Computed values

Compound  Space group  System  Theory  DOS near E_F (about ±0.2 eV) [states/eV per atom]
WC-type VN  P-6m2  (11-20) surface, 4.1 Å film  DFT-PBE  1.079